DFT results

Crystal, Symmetry, System, Method, Remark, Result
reaction AlH3(N(CH3)3)* → AlH3* + N(CH3)3* on Mo(110) precovered with 3.6 N(CH3)2 per nm², -, surface cell area 1.12 nm², rev-vdW-DF2, "this method missed its lab check on clean surfaces' barriers; the layer rearranges into a higher form than its reference, and a lower one may exist; no saddle, and the path may rise further", "highest energy on the proposed pathway, relative to the vapour-phase reactant -0.62 eV"
perovskite CaTiO3 with 2 Na for Ca and 2 Ta for Ti in 8 formula units, -, "one quasi-random cell, stress-free, space group P1, pseudocubic axes a ≤ b ≤ c, single domain at 0 K and fixed strain", r2SCAN+rVV10 with PBEsol's Born charges and ε∞, "this method missed its lab check; the perovskite cell's tilts and polarity may come from its cation order; the cell is polar, so this may be a frozen ferroelectric's response; its force constants are noisier than usual; r2SCAN+rVV10 overestimates undoped CaTiO3's permittivity", ⟨ε_s⟩ 168; ε_s along a 171; static ε_r along b 271; static ε_r along c 60.8
titanium disilicide, Fddd, "Ir atom occupying a Ti lattice site, element-rich limits at μ_i = μ_i(pure element) or where a vacancy formation energy reaches zero, other compounds neglected", RPBE on r2SCAN geometries, not checked against measurements, heat of solution of bulk iridium at the Ti-rich limit 0.68 eV; heat of solution of bulk iridium at the Si-rich limit -0.87 eV
bare β-Si3N4(0001), -, "reaction H2O → OH* + H* (dissociative adsorption), 1.50 nm² supercell", r2SCAN+rVV10, not checked against measurements, "reaction energy from the separated reactants to the product, at the best site found -4.17 eV"
monoclinic zirconium oxide, P2_1/c, "Nb–N defect pair (Nb_Zr–N_O), charge 0, on the O site with 4 Zr at 2.15 to 2.27 Å, atom: O with 1 Nb at 1.97 Å and 2 Zr at 2.14 to 2.21 Å, 2.0 Å from the defect", r2SCAN ΔSCF, such values missed their lab check, oxygen 1s core-electron binding energy minus its value at the same site in the defect-free lattice 0.20 eV; O 1s core-level shift with respect to the site-averaged pristine bulk value -0.02 eV; initial-state O 1s binding-energy shift with respect to the corresponding site in the pristine crystal 0.38 eV; ΔE_B(O 1s) due to final-state effects (vs. the same site in the pristine host) -0.18 eV
amorphous In-Ga-Zn oxide (In:Ga:Zn = 2:3:1), -, O atom (of those within 4 Å) whose 1s level changes most at an O vacancy holding one H (charge -1; with two electrons trapped on metals), HSE06 on r2SCAN geometries, such values missed their lab check; a learned potential made the glass; some sites may ionize in a larger cell; some sites aren't minima in HSE06; some sites include a lasting rearrangement of the glass; most sites are probably less stable than at charge +1, "mean abs(C_Q) of ¹⁷O over 6 sites coordinated by 2 In, 1 Ga and 1 Zn 2.75 MHz; mean magnitude of the ¹⁷O quadrupolar coupling constant C_Q over the 3 sites coordinated by 1 In and 2 Ga 5.75 MHz; mean abs(C_Q) of ¹⁷O over 3 sites coordinated by 1 In, 1 Ga and 1 Zn 4.15 MHz"
alpha-Al2O3, R-3c, "interstitial Rh, in its lowest form at each charge", DFT (r2SCAN), the supercell may bias an open shell's anisotropy; not checked against measurements, "sensitivity of the defect formation energy to biaxial tensile strain in the (001) plane, charge state +1, electron chemical potential at the VBM -282 meV/%; strain derivative of the defect formation energy under uniaxial tension along [100], charge state +1, Fermi level at the VBM -100 meV/%"
a-InGaZnO4 (6.9 OH/nm²), -, "surface O atom (bonded to Ga, and to Zr of the adsorbate; 0.3 Å below the adsorbate-free surface's top heavy atom) beside the adsorbed product of the step O-H* + O-Zr(C5H5)(NMe2)2* → (O)2Zr(C5H5)(NMe2)* + HNMe2 (earlier: ZrCp(NMe2)3 binds at O-H and loses NMe2 as HNMe2), adsorbed at a surface density of 0.86 × 10¹⁴ per cm²", PBEsol ΔSCF on r2SCAN+rVV10 geometries, "its lab check passed, but had no case like this; one small patch, and a learned potential made the glass; the surface is metastable, as it has a lower form; the product may have lower forms", binding energy E_b of the oxygen 1s level with respect to the vacuum level of the surface without adsorbates (calibrated to one measured line) 534.59 eV; oxygen 1s core-electron binding energy shift (ΔCEBE) from the same level in the substrate -0.06 eV
"SiO2(101) (α-cristobalite, 4.9 single silanols/nm²)", -, "reaction Ta-O-H* + TiCl4 → Ta-O-TiCl3* + HCl (next cycle's ligand exchange; following O-H* + TaCl5 → O-TaCl4* + HCl and then O-TaCl4* + H2O → O-TaCl3(OH)* + HCl and then O-TaCl3(OH)* + H2O → O-TaCl2(OH)2* + HCl and then O-TaCl2(OH)2* + H2O → O-TaCl(OH)3* + HCl and then O-TaCl(OH)3* + H2O → O-Ta(OH)4* + HCl; the grafted Ta is bonded to one O and one OH of the surface), 1.63 nm² supercell", HSE06-D3(BJ)//r2SCAN+rVV10, -, "calculated pre-reaction bandgap of the thin slab with surface states included 6.96 eV; position of the slab's highest filled level on the vacuum scale prior to the reaction step -8.43 eV; E_LUMO − E_vac of the slab before reaction -1.47 eV; calculated electronic gap of the thin slab model with its surface states in the TS structure 4.52 eV; calculated band gap of the thin slab after the reaction step (surface states included, any gas-phase product removed) 4.67 eV; E_HOMO − E_vac of the slab after the reaction step with any gaseous product removed -8.33 eV"
the reaction SiH4* + F* → SiH3* + HF* on Rh(111) precovered with 11.9 F per nm², -, 1.01 nm² cell, RPBE//rev-vdW-DF2, "it may split as it lands; a lower path, on which other bonds change too, may exist", transition-state energy relative to the separately adsorbed reactants 1.16 eV
tantalum trialuminide, I4/mmm, "D0₂₂, shear (110)/[1-10], all other stress components relaxed", DFT (r2SCAN), this method missed its lab check; in r2SCAN an instability sets in before the peak, theoretical shear strength at the first true-stress peak 11.6 GPa; ratio of ideal shear strength to shear modulus 0.138
a-GaZnO (Ga:Zn = 1:5), -, "Ga atom (bonded to 4 O at 1.81 to 1.85 Å), quenched structure 6, no defects", LAK on r2SCAN geometries, such values missed their lab check; a learned potential made the glass, ⁷¹Ga QCC (C_Q) 6.6 MHz
antipolar orthorhombic (Pbca) Hf0.25Zr0.75O2 with Al on 6.25% of the cation sites and compensating vacancies on 1.56% of the O sites, -, "stress-free, one quasi-random Zr23Hf7Al2O63 cell", DFT (r2SCAN), not checked against measurements, energy referenced to the polar Pca21 structure 9.4 meV per formula unit
ferroelectric Pca2_1 Hf0.5Zr0.5O2(001) film sandwiched between Ti-terminated TiN(111) electrodes under short-circuit conditions, -, "8 cation layers thick, ordered alloy, rock-salt TiN strained to match the film, abrupt interfaces, single domain, polarization referenced to cubic fluorite, 1/6 extra O per outermost cation at the top interface, polarization pointing away from that interface", LDA on r2SCAN+rVV10 geometries, not checked against measurements; the film became distorted at an interface, out-of-plane E-field in the film (negative if depolarizing) -2.3 MV/cm
bare rutile TiO2(110), -, "ordered monolayer of the sulfonic acid C8H18O3S (R-SO3H → RSO3* + H*, R = octyl, H* on a surface anion), 3.49 molecules per nm², 2 per cell", rev-vdW-DF2, this kind of calculation missed its lab check; sensitive to the slab's thickness, "coating thickness t (highest atom of the surface before coating to highest atom of the monolayer, H ignored) 8.6 Å"
reaction Al(Me-amd)Cl* → Al(Me-amd)* + Cl* on Al-terminated NiAl(100), -, "Me-amd: N,N'-dimethylacetamidinate", optB88-vdW//rev-vdW-DF2, the same calculation in rev-vdW-DF2 missed its lab check, "E_TS − E_IS, with the adsorbed reactant as initial state 0.87 eV"
SiH2Cl adsorbed on the PF3-precovered Si-terminated Mo3Si(110) surface (3.7 PF3/nm²), -, surface cell area 1.35 nm², rev-vdW-DF2, this method missed its lab check on clean surfaces, "ΔE_f (vs. SiH4(g), HCl(g), H2(g)) -1.60 eV; change in adsorbate binding energy from the clean surface (positive = weakened, negative = strengthened) 0.39 eV"
a-InGaO (In:Ga = 1:1), -, "Ga atom (with a share of the trapped electrons; neighbours O at 1.90, 1.92 and 1.94 Å; nearest metal In at 2.65 Å; 1.74 Å from the defect) at an O vacancy with one H 3.2 Å away (charge -1; as H on metal; the missing O was bonded to 1 In and 2 Ga; the metals nearest to the vacant site are In at 1.7 Å, Ga at 1.7 Å, Ga at 2.2 Å, Ga at 2.6 Å and Ga at 3.5 Å)", DFT (r2SCAN), "not checked against measurements; a learned potential made the glass; metals trap two of the electrons, and in HSE06 such forms are almost never as stable as charge +1; includes a lasting rearrangement of the glass; without the cell's charged background, about 0.2 eV higher per unit of positive charge; with the core hole its sign may differ", initial-state ΔBE(Ga 1s) vs. the Ga mean in the defect-free film 0.01 eV; defect-induced initial-state shift in the Ga 1s binding energy of the same atom 0.19 eV
Ruddlesden-Popper Sr4Ti3O10, -, "(001) film at +0.5% biaxial strain, space group I4/mmm, the ideal Ruddlesden-Popper cell's axes a ≤ b", r2SCAN+rVV10, this method missed its lab check; functionals disagree on whether it's polar; r2SCAN+rVV10 missed a lab check of how strain shifts anatase's soft mode, soft-mode wavenumber along a 32 1/cm; soft-mode frequency (E ∥ b) 32 1/cm; fraction of the a-axis ionic permittivity due to the soft mode 0.95; fraction of the b-axis ionic permittivity due to the soft mode 0.95
clean Cu2O(111), -, "O atom (in C5HF6O2; bonded to C, and to Cu of the surface; one of 2 alike) of reacted hexafluoroacetylacetone (enol) (split into C5HF6O2 (on Cu) and H (on O)), adsorbed at a surface density of 0.81 × 10¹⁴ per cm²", r2SCAN on r2SCAN+rVV10 geometries, "another termination may be more stable; the surface is metastable, as it has a lower form; includes a rearrangement of the slab; other products may be lower; less sure, as electrons probably drifted into a level that the hole pulls down", "final-state partial charge on O from Bader analysis, including the charge of the core hole -0.74 e; Bader electron gain ΔN of the adsorbate in response to core ionization (overestimates the transferred charge) 0.34"
Pt, Fm-3m, "open step along [11-2] on the (111) surface, unreconstructed, one layer high, from the vicinal (243) surface with terraces 8.3 Å wide", RPBE on rescaled PBEsol geometries, the same calculation in r2SCAN+rVV10 missed its lab check, energy to form one repeat length of step edge 559 meV; ledge energy per unit length 114.4 meV/Å
Si(111)-F surface with 3.5 nm⁻² of additional adsorbed F on top of one F per top Si atom, -, "reaction F(g) → F(surface), 1.15 nm² surface cell", rev-vdW-DF2//r2SCAN+rVV10, "r2SCAN+rVV10 missed its lab check on metals; a rebuilt layer, which a real surface needn't reach", mean differential reaction energy over the range from zero to this coverage -4.79 eV
solid Er(C14H26NO2)3 (C14H26NO2 has SMILES COCCN=C(C=C([O-])C(C)(C)C)C(C)(C)C), -, 4 formula units per primitive cell of the P21/c molecular crystal, rev-vdW-DF2, -, mean Er–O bond distance 2.295 Å; mean Er–N bond distance 2.420 Å; shortest H···H contact between neighboring molecules 2.08 Å; smallest intermolecular O–H separation 2.46 Å; shortest C···C contact between neighboring molecules 3.31 Å
clean Si0.25Ge0.75(001)-2×1, -, "band of the scissor of AsH2 bonded to Si (one mode per cell) at the reacting site after the step AsH3(g) → AsH2* + H* (at the two atoms of one dimer (bare Si and bare Si)), 2.5 nm² cell", DFT-PBEsol, not checked against measurements; the product may have lower forms, infrared band strength per cell for out-of-plane polarisation 0.5 km/mol